When an SnS-type monolayer of GeSe at the transition state of uniform polarization reversal (doped by two symmetric gates, carriers at 300 K, atoms held fixed) is calculated with r2SCAN+rVV10 (remark: not checked against measurements), the electronic free energy relative to its polar form with 10×10¹³ holes per cm² is 341.48 meV per 4-atom cell, the electronic free energy relative to its polar form with 3×10¹³ holes per cm² is 376.75 meV per 4-atom cell, the electronic free energy relative to its polar form with 1×10¹³ holes per cm² is 386.67 meV per 4-atom cell, the electronic free energy relative to its polar form with no carriers is 391.76 meV per 4-atom cell, the electronic free energy relative to its polar form with 1×10¹³ electrons per cm² is 374.46 meV per 4-atom cell and the electronic free energy relative to its polar form with 3×10¹³ electrons per cm² is 341.37 meV per 4-atom cell.